First-principles data

Task: estimate the PBE result for Ru-site Ta in KLaRu₂O₆ (Amm2, no. 38) (1 in 6) (remark: doubtful: it includes the strain energy of another functional's geometry).
Answer: ΔE_sub -6.19 eV

Task: estimate the PBE result for In-site Sn (site 2 of 3) in In₃Al₂N₅ (R3m, no. 160) (1 in 12) (remark: doubtful).
Answer: ΔE_sub 0.54 eV

Task: estimate the PBEsol result for Al-site Ge (site 2 of 2) in In₂AlN₃ (P3m1, no. 156) (1 in 6).
Answer: ΔE_sub 2.91 eV

Q: What does MACE-MPA-0 (machine-learned potential) give for K-site Na in KLaHf₂O₆ (I4̄2m, no. 121) (1 in 4)?
A: The ΔE_sub is 0.11 eV.

Q: What does PET-OMat-S (machine-learned potential) give for Zn-site Ga (site 2 of 3) in CdZn₃O₄ (P3m1, no. 156) (1 in 12)?
A: The ΔE_sub is -0.49 eV.

Q: What does WC give for Si substituting for Al in ZnAl (R-3m) (1 in 16) (remark: doubtful: it includes the strain energy of another functional's geometry)?
A: The ΔE_sub is 0.52 eV.

Q: What does MACE-MPA-0+D3(BJ) (machine-learned potential) give for Pb substituting for In in InTe (P63/mmc) (1 in 16)?
A: The ΔE_sub is 0.69 eV.

Task: estimate the PET-OMat-S (machine-learned potential) result for Al-site Cd in LaYAl₂O₆ (R32, no. 155) (1 in 8).
Answer: ΔE_sub 7.17 eV

Q: What does PBE give for Sb substituting for Nb (site 1 of 2) in TaNbN2 (Cm) (1 in 6)?
A: The ΔE_sub is 5.28 eV.

Task: estimate the PBE result for Cd substituting for In in chalcopyrite AgInSe2 (I-42d) (1 in 8).
Answer: ΔE_sub 0.66 eV

Task: estimate the LDA result for Ga-site Cd (site 3 of 5) in In₃Ga₅N₈ (P3m1, no. 156) (1 in 15) (remark: doubtful: it includes the strain energy of another functional's geometry).
Answer: ΔE_sub 3.34 eV

Task: estimate the r2SCAN result for Te-site Bi (6-fold site) in Sn₂GeSeTe₂ (P3m1, no. 156) (1 in 8).
Answer: ΔE_sub 0.98 eV

Q: What does PBE give for Si-site Al (site 4 of 4) in SiSn (P1, no. 1) (1 in 16) (remark: doubtful: it includes the strain energy of another functional's geometry)?
A: The ΔE_sub is -0.10 eV.

Q: What does r2SCAN give for Si-site P (next to 4 Si) in Sn₂GeSi₅ (R3m, no. 160) (1 in 20)?
A: The ΔE_sub is 0.45 eV.

Q: What does rev-vdW-DF2 give for Se-site Br in WMoS₃Se (R3m, no. 160) (under -1.5% of biaxial strain in the (0001) plane (on the ordered crystal's own axes), 1 in 4)?
A: The ΔE_sub is 1.12 eV.

Task: estimate the SevenNet-0+D3(BJ) (machine-learned potential) result for Te substituting for Sb in Ga2AsSb (P3m1) (1 in 9).
Answer: ΔE_sub -0.32 eV

Q: What does PET-OMat-S (machine-learned potential) give for Si-site As (next to 6 Ni and 3 Pt) in NiPtSi (P31m, no. 157) (1 in 9)?
A: The ΔE_sub is 1.22 eV.

Task: estimate the r2SCAN+D4+SOC result for Bi substituting for Cd in CdHg2ZnTe4 (I-4) (1 in 4) (remark: doubtful: it includes the strain energy of another functional's geometry).
Answer: ΔE_sub 2.18 eV

Task: estimate the MACE-MPA-0+D3(BJ) (machine-learned potential) result for Si substituting for As (next to 1 Ga and 3 In) in InGaAs2 (P3m1) (1 in 18).
Answer: ΔE_sub 1.12 eV

Q: What does PBEsol give for Ti-site Nb in HfZr₂TiSi₄ (Pm, no. 6) (1 in 4)?
A: The ΔE_sub is 0.24 eV.

Q: What does MACE-MPA-0 (machine-learned potential) give for Sc-site Ti in LuScO₃ (P3m1, no. 156) (1 in 6)?
A: The ΔE_sub is 1.60 eV.

Task: estimate the PBE result for Si-site B (site 3 of 6) in SiGe (P1, no. 1) (1 in 12).
Answer: ΔE_sub 0.95 eV

Task: estimate the PBEsol+D3(BJ) result for In-site Sn (site 2 of 2) in bixbyite In₂O₃ (1 in 16) (remark: doubtful: it includes the strain energy of another functional's geometry).
Answer: ΔE_sub -0.03 eV

Task: estimate the SevenNet-0 (machine-learned potential) result for O-site F in Na₄OBr₂ (I4/mmm, no. 139) (1 in 5).
Answer: ΔE_sub -1.99 eV

Q: What does MACE-MPA-0 (machine-learned potential) give for P-site C in B₂PN (P4̄m2, no. 115) (1 in 8)?
A: The ΔE_sub is -0.06 eV.

Q: What does r2SCAN give for In substituting for Ge (3-fold site) in Ge2SiC3 (Cm) (1 in 12)?
A: The ΔE_sub is 1.33 eV.

Task: estimate the PET-OMat-S (machine-learned potential) result for Ti-site Ta (next to 4 Ge, 2 Si and 6 Ti) in TiVSiGe (Pmm2, no. 25) (1 in 8).
Answer: ΔE_sub 0.61 eV

Task: estimate the PBE result for P substituting for O (next to 1 Ir and 2 Pt) in IrPtO4 (P-421m) (1 in 16).
Answer: ΔE_sub 1.69 eV

Q: What does PBE give for Ag-site Pd (site 2 of 3) in AuAg₅ (P3̄m1, no. 164) (1 in 20) (remark: doubtful: it includes the strain energy of another functional's geometry)?
A: The ΔE_sub is -0.22 eV.

Q: What does r2SCAN give for Hf-site In in HfSnO₄ (P4̄2₁m, no. 113) (1 in 4)?
A: The ΔE_sub is 7.91 eV.

Q: What does LDA give for C-site S in Zr₅C₂N₃ (R3̄m, no. 166) (1 in 8) (remark: doubtful: it includes the strain energy of another functional's geometry)?
A: The ΔE_sub is -0.34 eV.

Task: estimate the SCAN result for Na-site K in NaAlI₄ (Pnma, no. 62) (1 in 4) (remark: doubtful: it includes the strain energy of another functional's geometry).
Answer: ΔE_sub -0.55 eV